oxygen on a monolayer of Pd on Pd on Pt(111) at +1.2% strain / the mean of r2SCAN and BEEF-vdW / O adsorption energy at 1/4 ML coverage: -1.38 eV / O–surface stretching frequency at 1/4 ML: 426 cm⁻¹ / energy change on swapping the surface and subsurface layers under oxygen: 0.00 eV atom⁻¹
atomic oxygen on a +2% strained Mo(110) surface / the mean of r2SCAN and BEEF-vdW / O adsorption energy at 1/4 ML coverage: -4.30 eV / differential Ead of O (θ from 1/4 to 1/2 ML): -4.02 eV / adsorption energy of oxygen on increasing the coverage from 1/2 to 1 ML: -3.50 eV / change in work function at a coverage of 1/4 monolayer: 0.02 eV / O–surface stretching frequency at 1/4 ML: 468 cm⁻¹ / energy change on swapping the surface and subsurface layers under oxygen: 0.00 eV atom⁻¹
atomic oxygen on the Co monolayer supported on Ir(111) at a strain of -4.8% / the mean of r2SCAN and BEEF-vdW / O adsorption energy at 1/4 ML coverage: -2.89 eV / differential Ead of O (θ from 1/4 to 1/2 ML): -2.17 eV / adsorption energy of oxygen on increasing the coverage from 1/2 to 1 ML: -1.76 eV / change in work function at a coverage of 1/4 monolayer: 0.56 eV / energy change on swapping the surface and subsurface layers under oxygen: 0.37 eV atom⁻¹
atomic oxygen on a +1% strained Cu(111) surface / the mean of r2SCAN and BEEF-vdW / O adsorption energy at 1/4 ML coverage: -1.60 eV / differential Ead of O (θ from 1/4 to 1/2 ML): -0.31 eV / adsorption energy of oxygen on increasing the coverage from 1/2 to 1 ML: 1.11 eV / change in work function at a coverage of 1/4 monolayer: 0.99 eV / O–surface stretching frequency at 1/4 ML: 458 cm⁻¹ / energy change on swapping the surface and subsurface layers under oxygen: 0.00 eV atom⁻¹
O/Ru/Os/Ru(0001) at -2.5% strain / PET-MAD (a learned potential) / O adsorption energy at 1/4 ML coverage: -3.23 eV / differential Ead of O (θ from 1/4 to 1/2 ML): -3.36 eV / adsorption energy of oxygen on increasing the coverage from 1/2 to 1 ML: -2.11 eV / O–surface stretching frequency at 1/4 ML: 527 cm⁻¹
atomic oxygen on a +5% strained Pt(111) surface / BEEF-vdW (VASP, free layers: 2, k points: 12, layers: 4) / O adsorption energy at 1/4 ML coverage: -1.32 eV / change in work function at a coverage of 1/4 monolayer: 0.17 eV
oxygen on a monolayer of Zr on Hf on Zr(0001) at -1.3% strain / RPA (GPAW) / O adsorption energy at 1/4 ML coverage: -6.03 eV
chemisorbed O on 1 ML of Rh on Ir-covered Au(111) strained by +1% / the mean of r2SCAN and BEEF-vdW / O adsorption energy at 1/4 ML coverage: -2.35 eV / differential Ead of O (θ from 1/4 to 1/2 ML): -1.98 eV / energy change on swapping the surface and subsurface layers under oxygen: -0.13 eV atom⁻¹
oxygen on a monolayer of Zn on Os on Re(0001) at +3% strain / BEEF-vdW (VASP, free layers: 2, k points: 12, layers: 4, spin orbit: False) / O adsorption energy at 1/4 ML coverage: -2.11 eV / O–surface stretching frequency at 1/4 ML: 348 cm⁻¹
atomic oxygen on a +4.5% strained Ir(111) surface / the mean of r2SCAN and BEEF-vdW / O adsorption energy at 1/4 ML coverage: -2.06 eV / change in work function at a coverage of 1/4 monolayer: -0.03 eV / O–surface stretching frequency at 1/4 ML: 397 cm⁻¹ / energy change on swapping the surface and subsurface layers under oxygen: 0.00 eV atom⁻¹
oxygen on a monolayer of W on Ru(0001) at +1% strain / RPA (VASP, free layers: 2, k points: 16, layers: 4) / O adsorption energy at 1/4 ML coverage: -4.18 eV
oxygen on Ni(111) at +3% strain / BEEF-vdW (Quantum ESPRESSO, free layers: 2, k points: 12, layers: 4) / O adsorption energy at 1/4 ML coverage: -2.34 eV / differential Ead of O (θ from 1/4 to 1/2 ML): -1.53 eV
oxygen on a monolayer of Ru on Ir on Rh(111) at +2% strain / PET-MAD (a learned potential) / O adsorption energy at 1/4 ML coverage: -3.81 eV / differential Ead of O (θ from 1/4 to 1/2 ML): -3.43 eV / adsorption energy of oxygen on increasing the coverage from 1/2 to 1 ML: -2.48 eV / O–surface stretching frequency at 1/4 ML: 512 cm⁻¹
oxygen on a monolayer of Pt on Ir on Pt(111) at +2.5% strain / RPA (GPAW, free layers: 2, k points: 6, layers: 4) / O adsorption energy at 1/4 ML coverage: -1.08 eV / differential Ead of O (θ from 1/4 to 1/2 ML): -0.78 eV
O adlayer on a monolayer W film on the Mo(110) substrate / r2SCAN (VASP, free layers: 3, k points: 12, layers: 7) / O adsorption energy at 1/4 ML coverage: -4.21 eV / change in work function at a coverage of 1/4 monolayer: -0.05 eV
chemisorbed O on 1 ML of Al on Ag-covered Au(111) strained by +2% / the mean of r2SCAN and BEEF-vdW / O adsorption energy at 1/4 ML coverage: -4.44 eV / differential Ead of O (θ from 1/4 to 1/2 ML): -4.59 eV / adsorption energy of oxygen on increasing the coverage from 1/2 to 1 ML: -5.56 eV / energy change on swapping the surface and subsurface layers under oxygen: 1.8 eV atom⁻¹
O/Re(1 ML)/Cu/Re(0001) system / PET-MAD (a learned potential) / O adsorption energy at 1/4 ML coverage: -5.14 eV / differential Ead of O (θ from 1/4 to 1/2 ML): -4.60 eV / adsorption energy of oxygen on increasing the coverage from 1/2 to 1 ML: -4.20 eV / O–surface stretching frequency at 1/4 ML: 522 cm⁻¹
oxygen on a monolayer of Ni on Ni on Cu(111) at -1% strain / the mean of r2SCAN and BEEF-vdW / O adsorption energy at 1/4 ML coverage: -2.44 eV / change in work function at a coverage of 1/4 monolayer: 0.93 eV / energy change on swapping the surface and subsurface layers under oxygen: 0.00 eV atom⁻¹
atomic oxygen on the Rh monolayer supported on Pt(111) at a strain of -1.3% / HSE06 (our DFT code, free layers: 2, k points: 24, layers: 4) / O adsorption energy at 1/4 ML coverage: -2.66 eV / change in work function at a coverage of 1/4 monolayer: 0.85 eV
atomic oxygen on the Ir monolayer supported on Pd(111) at a strain of +0.5% / HSE06 (our DFT code, free layers: 2, layers: 4, spin orbit: False) / O adsorption energy at 1/4 ML coverage: -2.59 eV / change in work function at a coverage of 1/4 monolayer: 0.30 eV
O/Tc(1 ML)/Cu/Tc(0001) system / HSE06 (VASP, free layers: 2, k points: 12, layers: 4) / O adsorption energy at 1/4 ML coverage: -4.02 eV / change in work function at a coverage of 1/4 monolayer: -0.26 eV
chemisorbed O on 1 ML of Al on Os-covered Ir(111) strained by +1% / the mean of r2SCAN and BEEF-vdW / O adsorption energy at 1/4 ML coverage: -4.85 eV / differential Ead of O (θ from 1/4 to 1/2 ML): -4.82 eV / adsorption energy of oxygen on increasing the coverage from 1/2 to 1 ML: -5.02 eV / change in work function at a coverage of 1/4 monolayer: 0.24 eV / O–surface stretching frequency at 1/4 ML: 477 cm⁻¹ / energy change on swapping the surface and subsurface layers under oxygen: 0.94 eV atom⁻¹
chemisorbed O on 1 ML of Re on Os-covered Ru(0001) strained by +0.6% / BEEF-vdW (VASP, free layers: 3, k points: 12, layers: 7) / O adsorption energy at 1/4 ML coverage: -3.24 eV / differential Ead of O (θ from 1/4 to 1/2 ML): -3.19 eV / adsorption energy of oxygen on increasing the coverage from 1/2 to 1 ML: -2.85 eV
oxygen on Re(0001) at +5% strain / the mean of r2SCAN and BEEF-vdW / O adsorption energy at 1/4 ML coverage: -3.87 eV / differential Ead of O (θ from 1/4 to 1/2 ML): -3.73 eV / adsorption energy of oxygen on increasing the coverage from 1/2 to 1 ML: -3.21 eV / change in work function at a coverage of 1/4 monolayer: 0.11 eV / O–surface stretching frequency at 1/4 ML: 496 cm⁻¹ / energy change on swapping the surface and subsurface layers under oxygen: 0.00 eV atom⁻¹
oxygen on a monolayer of Zn on Re(0001) / r2SCAN (VASP) / O adsorption energy at 1/4 ML coverage: -2.26 eV / change in work function at a coverage of 1/4 monolayer: 0.49 eV
atomic oxygen on a +2% strained Pd(111) surface / the mean of r2SCAN and BEEF-vdW / O adsorption energy at 1/4 ML coverage: -1.49 eV / differential Ead of O (θ from 1/4 to 1/2 ML): -0.79 eV / adsorption energy of oxygen on increasing the coverage from 1/2 to 1 ML: 0.38 eV / change in work function at a coverage of 1/4 monolayer: 0.56 eV / O–surface stretching frequency at 1/4 ML: 429 cm⁻¹ / energy change on swapping the surface and subsurface layers under oxygen: 0.00 eV atom⁻¹
O/Re/Tc/Re(0001) at -2% strain / the mean of r2SCAN and BEEF-vdW / O adsorption energy at 1/4 ML coverage: -3.41 eV / differential Ead of O (θ from 1/4 to 1/2 ML): -3.27 eV / adsorption energy of oxygen on increasing the coverage from 1/2 to 1 ML: -2.84 eV / change in work function at a coverage of 1/4 monolayer: 0.21 eV / O–surface stretching frequency at 1/4 ML: 561 cm⁻¹ / energy change on swapping the surface and subsurface layers under oxygen: -0.18 eV atom⁻¹
oxygen on a monolayer of Ni on Co on Ni(111) at +2% strain / the mean of r2SCAN and BEEF-vdW / O adsorption energy at 1/4 ML coverage: -2.23 eV / change in work function at a coverage of 1/4 monolayer: 0.96 eV / energy change on swapping the surface and subsurface layers under oxygen: -0.054 eV atom⁻¹
atomic oxygen on the Pt monolayer supported on Os(0001) at a strain of +4.5% / r2SCAN (VASP) / O adsorption energy at 1/4 ML coverage: -0.96 eV / O–surface stretching frequency at 1/4 ML: 445 cm⁻¹
oxygen on a monolayer of Ru on Rh on Ru(0001) at +2% strain / PET-MAD (a learned potential) / O adsorption energy at 1/4 ML coverage: -4.09 eV / differential Ead of O (θ from 1/4 to 1/2 ML): -3.55 eV / adsorption energy of oxygen on increasing the coverage from 1/2 to 1 ML: -2.76 eV / O–surface stretching frequency at 1/4 ML: 508 cm⁻¹
atomic oxygen on the Re monolayer supported on Ir(111) at a strain of +2% / HSE06 (our DFT code, free layers: 2, k points: 12, layers: 4) / O adsorption energy at 1/4 ML coverage: -3.68 eV / change in work function at a coverage of 1/4 monolayer: -0.07 eV
zinc (0001) surface with adsorbed O atoms / r2SCAN (our DFT code, four layers) / O adsorption energy at 1/4 ML coverage: -1.87 eV / differential Ead of O (θ from 1/4 to 1/2 ML): -1.52 eV